{"compound": "rhombohedral ScCl", "space_group": "R-3m", "method": "r²SCAN+rVV10", "interband part of Im ε(ω) at a photon energy of 3 eV": 5.1, "interband part of Im ε(ω) at a photon energy of 5 eV": 2.2}